HfSSe, ultrathin sheet by GGA-PBE => calculated Eg 0.68 eV
InGaAlAs3 (Fdd2) by GFN1-xTB (tight binding) => bulk modulus B0 57 GPa